Q: What does r2SCAN ΔSCF on r2SCAN+rVV10 geometries give for a surface Mo atom (bonded to H and 10 Mo, and to Si of the adsorbate; 0.1 Å above the adsorbate-free surface's top heavy atom; one of 2 alike) beside reacted SiH2I2 (split into Si (on Mo), 2 × H (on Mo) and 2 × I (on Mo)) on clean Mo(110) surface (adsorbate coverage of 0.89 per nm²) (remark: its lab check passed, but had no case like this; other products may be lower)?
A: The core-level Mo 3d5/2 binding energy (from the Fermi level, calibrated to one measured line) is 227.78 eV, the core-level Mo 3d5/2 binding-energy shift (relative to the substrate's own line) is -0.12 eV, the initial-state part of the Mo 3d5/2 shift (relative to the substrate's own line) is -0.09 eV and the final-state (screening) part of the Mo 3d5/2 shift (relative to the substrate's own line) is -0.03 eV.

Q: What does r2SCAN on HSE06 geometries give for Ni in an interstitial position (Ni<sub>i</sub>) in 4H-SiC [P6<sub>3</sub>mc] (4H host, spin-1 center in the +2 charge state, close to C_3v symmetry)?
A: The net spin on all the C atoms is 0.62 electrons, the net spin on all the Ni atoms is 1.16 electrons and the net spin on all the Si atoms is 0.22 electrons.

Task: estimate the r2SCAN+rVV10//rev-vdW-DF2 result for the dissociation of CH<sub>3</sub>C(CH<sub>2</sub>)CH<sub>3</sub>* into CH<sub>3</sub>C(CH<sub>2</sub>)CH<sub>2</sub>* and H* on N-terminated ε-TaN(10-11) (remark: not checked against measurements).
Answer: reaction energy (each species adsorbed separately) -0.64 eV

Task: estimate the DD-r2SCAN result for Mn at a substitutional site (Mn<sub>Ge</sub>) in diamond-cubic Ge [Fd-3m] (energetically preferred configuration in each charge state).
Answer: isotropic principal value of the elastic dipole (positive if it expands the crystal) (charge -2, Fermi level at the valence band top) 3.6 eV

Q: What does r2SCAN ΔSCF on HSE06 geometries give for a Si atom (bonded to 1 O at 1.66 Å, 2 Si at 2.38 to 2.44 Å and 1 Ge at 2.40 Å; 0.7 Å into the Si0.5Ge0.5 from the interface) in a stack of SiO2 on relaxed Si0.5Ge0.5(001) (remark: atoms' shifts narrowly missed their lab check; one small model of the interface; the alloy is an ordered stand-in; the frozen core made Si's shifts 12% too large in test molecules)?
A: The core-level Si 2p binding-energy shift (relative to the mean line inside the Si0.5Ge0.5) is 0.95 eV.

Q: What does DFT (r2SCAN) give for an O atom (bonded to 2 In and 1 Ga; to 3 In and 1 Ga without the defect; 3.06 Å from the defect) at an O vacancy holding one H (charge -1; as H on metal; the missing O was bonded to 2 In and 1 Ga; nearest metals In at 1.4 Å, In at 1.9 Å, Ga at 2.2 Å, In at 3.4 Å and In at 3.4 Å) in In-Ga-O in the amorphous phase (In:Ga at. ratio 2:1) (remark: not checked against measurements; a learned potential made the glass; metals trap two of the electrons, and in HSE06 such forms are almost never as stable as charge +1; without the cell's charged background, about 0.2 eV higher per unit of positive charge; with the core hole its sign may differ)?
A: The initial-state O 1s binding-energy shift (relative to its element's mean in the defect-free film) is -0.33 eV and the initial-state O 1s binding-energy shift (relative to the same atom without the defect) is -0.56 eV.

Q: What does HSE06-D3(BJ)//r2SCAN+rVV10 give for tetrakis(dimethylamido)hafnium adsorbed on a full inhibitor layer of benzotriazole (bound by benzotriazole + NH2* → C6H4N3* + NH3; 3.4 per nm²), less one molecule per cell, on amorphous Si3N4 with 4.3 NH2 and 4.3 NH per nm² (1.16 nm² cell) (remark: not checked against measurements; one patch of a glass that a learned potential made; the slab has a lower form)?
A: The molecular adsorption energy (negative if bound) is -1.10 eV.

Q: What does scalar-relativistic PBE0 give for the zirconium–gold neutral-atom pair in isolation (collision treated classically, repulsive wall only, lowest state found, as a function of relative translational energy) (remark: not checked against measurements)?
A: The momentum-transfer cross section (at 100 eV) is 5.14 Å², the momentum-transfer cross section (at 300 eV) is 3.39 Å², the momentum-transfer cross section (at 1000 eV) is 1.99 Å² and the momentum-transfer cross section (at 3000 eV) is 1.11 Å².

Task: estimate the r2SCAN-D4//PBE0-D3(BJ) result for the gas-phase reaction MoHCl3 → MoCl2 + HCl (remark: not checked against measurements; the products need a change of spin).
Answer: activation enthalpy at 298 K (one step) 262.4 kJ/mol

Q: What does rev-vdW-DF2 give for the surface dissociation step N(CH<sub>3</sub>)<sub>2</sub>* + * → CH<sub>3</sub>NCH<sub>2</sub>* + H* on Al/Co-terminated CoAl(110) (remark: this method missed its lab check)?
A: The activation barrier from the adsorbed reactant is 0.30 eV.

Task: estimate the rev-vdW-DF2 result for SiBr2Cl2 adsorbed on Si-terminated TaSi2(10-12).
Answer: zero-point energy change on adsorption 0.02 eV, net Bader charge on the adsorbate -0.04 e, work function change on adsorption (one adsorbate per 1.53 nm²) -0.09 eV and highest harmonic wavenumber of the adsorbate 580 cm-1

Task: estimate the r2SCAN + Boltzmann transport with a constant relaxation time result for Y<sub>5</sub>Si<sub>3</sub>C [P6<sub>3</sub>/mcm] (at the r2SCAN equilibrium geometry) (remark: this method missed its lab check on Hall coefficients for a constant mean free path; so anisotropic that a polycrystal's value can lie far from the mean).
Answer: ordinary weak-field Hall coefficient at 295 K (negative if electron-like) (field along a) 9.98 ×10⁻¹⁰ m³/C, ordinary weak-field Hall coefficient at 295 K (negative if electron-like) (field along c) -35.3 ×10⁻¹⁰ m³/C and ordinary weak-field Hall coefficient at 295 K (negative if electron-like) (averaged over directions) -5.13 ×10⁻¹⁰ m³/C

Task: estimate the PBE0-D3(BJ)/SMD//B3LYP-D4 with 12 explicit outer waters result for ligand exchange between [TiO(OH)<sub>4</sub>]²⁻ and C<sub>4</sub>H<sub>6</sub>O<sub>6</sub> in water (yielding [Ti(C<sub>4</sub>H<sub>3</sub>O<sub>6</sub>)(OH)<sub>3</sub>(H<sub>2</sub>O)]²⁻ + H<sub>2</sub>O) (ligand, in any protonation state: L-tartrate) (remark: not checked against measurements, and ωB97M-V/SMD's mean absolute error on binding constants is 1.8 log units).
Answer: log10 of the equilibrium constant at 25 °C 18.6

Q: What does scalar-relativistic MP2 give for the beryllium–technetium neutral-atom pair in isolation (lowest state found, head-on (180° c.m. scattering), c.m. energies) (remark: not checked against measurements)?
A: The distance of closest approach (at 1 eV) is 1.628 Å, the distance of closest approach (at 3 eV) is 1.455 Å, the distance of closest approach (at 10 eV) is 1.229 Å, the distance of closest approach (at 30 eV) is 1.000 Å, the distance of closest approach (at 100 eV) is 0.758 Å and the distance of closest approach (at 300 eV) is 0.543 Å.

Task: estimate the DFT (r2SCAN) result for a Ga atom (bonded to 4 O; 3.54 Å from the defect) at an O vacancy holding one H (charge -1; as H on metal; the missing O was bonded to 2 In and 1 Ga; nearest metals Ga at 1.6 Å, In at 2.1 Å, In at 2.7 Å, Ga at 3.5 Å and Ga at 3.6 Å) in amorphous InGaZnO4 (cooled at 270 K/ps) (remark: not checked against measurements; a learned potential made the glass; it may ionize in a larger cell; metals trap two of the electrons, and in HSE06 such forms are almost never as stable as charge +1; without the cell's charged background, about 0.2 eV higher per unit of positive charge; with the core hole its sign may differ).
Answer: initial-state Ga 1s binding-energy shift (relative to its element's mean in the defect-free film) -0.04 eV and initial-state Ga 1s binding-energy shift (relative to the same atom without the defect) -0.31 eV

Q: What does HISS give for chlorine substituting for oxygen in amorphous indium gallium zinc oxide (In:Ga:Zn = 2:2:1) (at an O site originally bonded to In at 2.12 Å, Zn at 2.13 Å, In at 2.19 Å, In at 2.25 Å, Fermi level at the conduction band minimum, against ½Cl2 and ½O2) (remark: a learned potential made the glass; not checked against measurements; one site in one model; includes a lasting rearrangement of the glass)?
A: The formation energy (charge -1) is 3.38 eV.

Task: estimate the ωB97M-V/SMD//B3LYP-D4 result for Si–N bond cleavage in the silicon nitride cluster model Si(NH<sub>2</sub>)<sub>2</sub>F-NHSiH<sub>3</sub> by two HF molecules in aqueous solution (3 additional explicit water molecules, 1 M preassociated etchant, associative pathway) (remark: this method missed its lab check; probably overstates the barrier, as another protonated group would leave first; ωB97M-V's Si-N barriers are far below those from measured etch rates).
Answer: gas-phase electronic part of the Gibbs energy barrier at 25 °C 46.3 kJ/mol, continuum solvation part of the Gibbs energy barrier at 25 °C 19.8 kJ/mol, zero-point part of the Gibbs energy barrier at 25 °C -10.7 kJ/mol, thermal enthalpy part of the Gibbs energy barrier at 25 °C 0.8 kJ/mol and entropic (-TΔS) part of the Gibbs energy barrier at 25 °C -3.5 kJ/mol

Q: What does DFT (r2SCAN) give for interstitial N at the (211) twin boundary in θ-CuAl2 (site of lowest segregation energy, one solute atom per 0.74 nm²)?
A: The shortest N-Al distance from the solute is 1.84 Å, the Bader charge of the N solute is -2.55 e and the Voronoi volume of the N solute is 10.5 Å³.

Q: What does r2SCAN+rVV10 give for polar orthorhombic ZrO<sub>2</sub> (space group 29) with cation-site Mg at 3.12% and compensating O vacancies on 1.56% of the O sublattice (epitaxially strained to the (001) plane of the polar phase at -2% biaxial strain, in its own lowest-energy orientation, single Zr<sub>31</sub>MgO<sub>63</sub> SQS)?
A: The mean Bader charge of Mg is 1.77 e, the mean Bader charge of Zr is 2.69 e and the mean Bader charge of O is -1.35 e.

Task: estimate the binary-encounter-Bethe (BEB) theory on Hartree-Fock orbitals with an ωB97M-V threshold result for gaseous POF (name: fluorooxophosphorus) (remark: not checked against measurements).
Answer: total electron-impact ionization cross section at 15 eV 0.227 Å², total electron-impact ionization cross section at 20 eV 0.975 Å², total electron-impact ionization cross section at 30 eV 2.51 Å², total electron-impact ionization cross section at 50 eV 4.06 Å², total electron-impact ionization cross section at 70 eV 4.63 Å² and total electron-impact ionization cross section at 100 eV 4.80 Å²

Task: estimate the DFT (PBEsol) result for scandium-doped wurtzite AlN (41.7% of cation sites) (zero stress, one Al<sub>28</sub>Sc<sub>20</sub>N<sub>48</sub> special quasirandom structure (SQS), single-domain) (remark: functionals disagree widely).
Answer: piezoelectric constant e33 3.17 C/m²

Q: What does ωB97M-V//ωB97X-D3(BJ) give for the reactant complex of the gas-phase ligand exchange Ir(acac)(CO)2 + BH3 → IrH(CO)2 + BH2OC(CH3)(CHC(CH3)(O)) (singlet; acac: acetylacetonate) (remark: not checked against measurements)?
A: The enthalpy at 298 K relative to the separated reactants is -54.3 kJ/mol.

Task: estimate the hybrid DFT (HSE06) result for LaPdGa<sub>6</sub> [P4/mmm] (at the r2SCAN equilibrium geometry).
Answer: product ρλ of resistivity and mean free path (constant mean free path, along a) 14.6 ×10⁻¹⁶ Ω m², product ρλ of resistivity and mean free path (constant mean free path, along c) 35.1 ×10⁻¹⁶ Ω m² and product ρλ of resistivity and mean free path (constant mean free path, from the conductivity's mean over directions) 18.2 ×10⁻¹⁶ Ω m²

Task: estimate the HSE06 ΔSCF on r2SCAN+rVV10 geometries result for a surface O atom (bonded to Si, and to Si of the adsorbate; 0.3 Å below the adsorbate-free surface's top heavy atom; one of 2 alike) beside the adsorbed product of the step O-H* + O-SiMe2(NMe2)* → (O)2SiMe2* + HNMe2 (earlier: SiMe2(NMe2)2 binds at O-H and loses NMe2 as HNMe2) on amorphous SiO2 with 4.1 OH per nm² (coverage 0.69 per nm²) (remark: its lab check passed, but had no case like this; one small patch, and a learned potential made the glass; the surface is metastable, as it has a lower form; the product may have lower forms).
Answer: core-level O 1s binding energy (from the vacuum level of the adsorbate-free surface, calibrated to one measured line) 537.96 eV and core-level O 1s binding-energy shift (relative to the substrate's own line) -0.21 eV